DFT results

Compound, Symmetry, System, Functional, Remark, Formation energy [eV]
alpha-LiAlO2, R-3m, "point defect Vac_Al (q = 0), 28-atom cell, from the pure elements", MACE-MPA-0 (machine-learned potential), -, 11.6
Ca3GeO, Imma, "point defect H_i (q = 0), 30-atom cell, from the pure elements", LDA, doubtful: it includes the strain energy of another functional's geometry, 0.3
1T-TiS2, -, "point defect Vac_S (q = 0), 27-atom cell, Ti-rich", r2SCAN+rVV10, doubtful: it includes the strain energy of another functional's geometry, 0.0
ordered Hf0.75Ti0.25N, Pm-3m, "point defect Vac_Hf (q = 0), 32-atom cell, from the pure elements", r2SCAN, doubtful, 2.4
TiSi5C6, P3m1, "point defect Vac_C (q = 0) (site 5 of 6), 48-atom cell, from the pure elements", PBEsol, -, 3.4
Mo4S3Se4Te, Cm, "point defect Te_Se (q = 0) (site 4 of 4), 24-atom cell, from the pure elements", PET-MAD-S 1.6+D3(BJ) (machine-learned potential), -, 0.7
PbSi3C4, Pmm2, "point defect Cu_i (q = 0), 32-atom cell, from the pure elements", PBEsol, -, 4.2
Al4P3Sb, Cm, "neutral Al vacancy (site 4 of 4), 32-atom cell, from the pure elements", PBEsol, -, 4.3
CuAu-ordered Ga0.5Al0.5N, -, "point defect Vac_N (q = 0), 32-atom cell, from the pure elements", AM05, doubtful: it includes the strain energy of another functional's geometry, 5.0
GaP, -, "point defect P_Ga (q = 0), 32-atom cell, Ga-rich", RPBE, doubtful: it includes the strain energy of another functional's geometry, 3.6
pseudobrookite-type MgTi2O5, -, "point defect Vac_Mg (q = 0), 48-atom cell, from the pure elements", PBE, -, 8.9
TiTaAl4, Amm2, "point defect Vac_Al (q = 0) (site 3 of 4), 36-atom cell, from the pure elements", SevenNet-l3i5 (machine-learned potential), -, 2.2
ZnCd2SSe2, Cm, "point defect Se_S (q = 0), 30-atom cell, from the pure elements", PBE, -, 0.0
InAlPSb, Pmm2, "point defect P_Al (q = 0), 32-atom cell, from the pure elements", PBE, doubtful, 1.9
Ta2NbIr, Fm-3m, "point defect Vac_Ta (q = 0), 32-atom cell, from the pure elements", PBEsol, -, 3.4
PtSeTe, P3m1, "neutral Pt-on-Se antisite, 27-atom cell, from the pure elements", PBE, doubtful: it includes the strain energy of another functional's geometry, 0.6
TaSe2, -, "point defect Vac_Ta (q = 0) in a sheet, 36-atom cell, Se-rich", PET-OMAD-S (machine-learned potential), -, 0.8
Re3MoO12, P4/mmm, "point defect Mo_Re (q = 0) (site 2 of 2), 32-atom cell, from the pure elements", r2SCAN, doubtful, -1.7
WMoSe3Te, P3m1, "neutral W-on-Te antisite (next to 3 Mo), 36-atom cell, from the pure elements", PBE, doubtful: it includes the strain energy of another functional's geometry, 4.2
cubic AlF3, -, "point defect H_i (q = 0), 32-atom cell, Al-rich", r2SCAN+D3(BJ), -, 2.4
Pb2STe, R-3m, "neutral Te-on-Pb antisite, 28-atom cell, from the pure elements", LDA, doubtful: it includes the strain energy of another functional's geometry, 2.0
half-Heusler LuNiSb, -, "point defect Vac_Sb (q = 0), 24-atom cell, from the pure elements", PBEsol, -, 4.6
MgZnSiO4, Imma, "neutral O vacancy (next to 1 Mg, 2 Si and 1 Zn), 28-atom cell, from the pure elements", optB88-vdW, doubtful: it includes the strain energy of another functional's geometry, 6.1
epsilon-HfH2, -, "point defect Vac_H (q = 0), 48-atom cell, H-rich", optB86b-vdW, doubtful: it includes the strain energy of another functional's geometry, 0.7
CoNi3Si8, Pm-3m, "neutral Ni vacancy, 24-atom cell, from the pure elements", MACE-MPA-0 (machine-learned potential), -, 2.5
WSSe, P3m1, "point defect Vac_W (q = 0) (site 1 of 4), 36-atom cell, from the pure elements", LDA, doubtful: it includes the strain energy of another functional's geometry, 5.4
Ga6Se3Te2S, -, "point defect Vac_Se (q = 0) (site 2 of 2) in a sheet, 36-atom cell, from the pure elements", PET-OMat-S+D3(BJ) (machine-learned potential), -, 2.8
Ta3AlC2 MAX phase, -, "point defect Vac_Ta (q = 0) (3-fold site), 48-atom cell, from the pure elements", rev-vdW-DF2, doubtful: it includes the strain energy of another functional's geometry, 3.6
Ge3Si3N8, C2, "neutral Ge-on-Si antisite (site 2 of 2), 28-atom cell, from the pure elements", SevenNet-l3i5 (machine-learned potential), -, 2.3
K4Na4AsPCl2, Pm, "point defect P_i (q = 0), 24-atom cell, from the pure elements", PBEsol, -, 0.7
TiAl3, Cmmm, "point defect Vac_Ti (q = 0), 36-atom cell, Ti-rich", r2SCAN, -, 1.8
TiOsP, P31m, "point defect Vac_Ti (q = 0), 27-atom cell, from the pure elements", MACE-MPA-0 (machine-learned potential), -, 2.8